Simulation summary

## tetragonal vanadium selenide (V5Se4) in I4/m, at the lattice parameters of Ta5Se4
DFT (LDA) results
near-Fermi-level density of states (DOS, window half-width ≈ 0.2 eV): 0.957 states/eV per atom

## GaB3N2P2, two-dimensional crystal, ΔL/L0 = +2% along the in-plane direction orthogonal to a shortest lattice vector, other dimensions clamped
DFT-PBEsol results
remark: doubtful
VBM depth below vacuum: 5.14 eV

## monoclinic lithium chromium bromide (Li2CrBr4) in C2/m, (010) plane strained biaxially by -0.8%
DFT (r2SCAN) results
cell volume per atom: 23.3 Å³ per atom

## monoclinic Na2Bi2O2SSe in Cm
SevenNet-0 (machine-learned potential) results
formation energy: -0.96 eV per atom

## Ca4PbSeI2 in P2/m
hybrid DFT (HSE06) results
theoretical E_gap: 0.45 eV

## orthorhombic Bi2Se3
rev-vdW-DF2 results
theoretical min. direct gap: 0.936 eV
observed: Bi2Se3 (tetradymite, R-3m): band gap = 0.27 eV (298 K)

## Nb, [110], [001] shear strain component = +5.4%
DFT (r2SCAN) results
average distance from each atom to its closest neighbor: 2.789 Å
shortest bond length from Nb to its first coordination sphere: 2.789 Å
longest Nb–neighbour distance in the first coordination sphere: 2.935 Å

## 4H-Ag in P63/mmc, -2% uniaxial strain along [11-20]
DFT (LDA) results
near-Fermi-level density of states (DOS, window half-width ≈ 0.2 eV): 0.276 states/eV per atom
average band velocity magnitude at EF: 13.64 10⁵ m/s
strain energy: 2.691 meV/atom
uniaxial stress σ (positive in tension): -2.997 GPa

## trigonal magnesium tin telluride (Mg2SnTe3) in P-3m1
SCAN results
remark: doubtful: it includes the strain energy of another functional's geometry
formation energy: -0.65 eV per atom

## tetragonal Mn2Ir2Co2GaSi in P-4m2, (001) plane strained biaxially by +0.75%
DFT-PBEsol results
cell volume per atom: 12.4 Å³ per atom

## orthorhombic YLuTa2N4O2 in Fmm2, at the lattice parameters of LaLuTa2N4O2
r2SCAN+rVV10 results
median energy of optical excitations: 5.007 eV

## monoclinic calcium tin cadmium oxide (CaSnCd2O4) in Pm
hybrid DFT (HSE06) results
remark: doubtful: it includes the strain energy of another functional's geometry
energy per atom referenced to the Pmm2 atomic arrangement: 40.79 meV/atom

## tetragonal calcium tin sulfide (CaSnS2) in P4/mmm
PET-OMat-S (machine-learned potential) results
softest optical mode frequency at q = 0 (negative if unstable): -61.98 cm^-1

## monoclinic ordered RbSr0.5Ca0.5As0.5P0.5 in Pm, [100] axis strained uniaxially by +3%
PBE0 results
theoretical E_gap: 2.45 eV

## trigonal ordered PtSe1.2Te0.8 in P-3m1
r2SCAN+D3(BJ) results
cell volume per atom: 22.2 Å³ per atom

## tetragonal intermetallic Ag4In3 in I4/mmm
DFT (r2SCAN) results
formation energy: -0.02 eV per atom

## orthorhombic tungsten nitride (WN) in Pnma
SCAN results
remark: doubtful: it includes the strain energy of another functional's geometry
formation energy: -0.16 eV per atom
observed: WN (δ, WC-type, P-6m2): formation enthalpy = -24.5 kJ/mol (298 K)

## cubic intermetallic VCu3 in Pm-3m
DFT (r2SCAN) results
near-Fermi-level density of states (DOS, window half-width ≈ 0.2 eV): 0.538 states/eV per atom
average band velocity magnitude at EF: 3.837 10⁵ m/s
spin polarization ratio near the Fermi energy: -8.25 %
c11: 170.1 GPa
c12: 129.2 GPa
c44: 77.89 GPa

## trigonal lead manganese sulfide (PbMn5S6) in P3m1
DFT (LDA) results
total magnetic moment per atom: 1.98 μB/atom

## orthorhombic tantalum vanadium oxide (TaVO4) in Pmn2_1
DFT (r2SCAN) results
total magnetic moment per atom: 0.33 μB/atom

## orthorhombic intermetallic LaTiNi in Pnma
DFT (r2SCAN) results
near-Fermi-level density of states (DOS, window half-width ≈ 0.4 eV): 0.973 states/eV per atom
GH: 18.45 GPa
Young's modulus (Voigt–Reuss–Hill average): 51.06 GPa
νH: 0.384
longitudinal wave velocity of the polycrystalline aggregate: 3.845 km/s
transverse acoustic velocity vT in polycrystalline form: 1.671 km/s

## Na2MnF6 in P-31m, spins alternating (0001) planes
DFT (LDA) results
largest atomic spin magnetic moment: 2.816 μ_B

## rhombohedral Zn2SbTi3O8 in R-3m, +2% equibiaxial strain in (10-10), other strain components zero
DFT (r2SCAN) results
average distance from each atom to its closest neighbor: 2.060 Å
shortest bond length from Sb to its first coordination sphere: 2.274 Å
longest Sb–neighbour distance in the first coordination sphere: 2.279 Å

## hexagonal manganese ruthenium germanide (MnRuGe) in P6_3/mmc
SevenNet-l3i5 (machine-learned potential) results
formation energy: -0.18 eV per atom

## MoGeO4 in P-421m
MACE-MPA-0 (machine-learned potential) results
remark: without LO-TO splitting
top zone-centre optical mode: 645 cm^-1

## orthorhombic sodium zinc tin selenide (Na2ZnSnSe4) in Fmm2
MACE-MPA-0 (machine-learned potential) results
maximum zone-centre phonon frequency ω_max of the modelled cell: 240.9 cm^-1
energy measured from that of the I-42m ordering with an unlike-pair fraction of 100%: 13.88 meV/atom

## tetragonal zirconium nickel arsenide (ZrNi2As2) in I4/mmm
PET-OMat-S (machine-learned potential) results
formation energy: -0.53 eV per atom

## monoclinic ordered InP0.375Sb0.625 in Cm, Cm ordered phase, 42% dissimilar pairs
MS-B86bl results
remark: doubtful: it includes the strain energy of another functional's geometry
energy measured from that of the Cm ordering with an unlike-pair fraction of 54%: 4.024 meV/atom

## rhombohedral intermetallic Sc4AgMg2In in R-3m
PET-OMat-S (machine-learned potential) results
formation energy: -0.21 eV per atom

## monoclinic Ba2SiO4 in P2_1/m, -3.6% equibiaxial strain in (100), other strain components zero
hybrid DFT (HSE06) results
remark: doubtful: two programs disagree under PBEsol
strain energy: 20.39 meV/atom

## BaAl2TiO6 in P21/c, at 2.5 GPa
DFT (r2SCAN) results
cell volume per atom: 12.3 Å³ per atom

## orthorhombic BeHg4Se3S2 in Imm2
hybrid DFT (HSE06) results
theoretical min. direct gap: 0.360 eV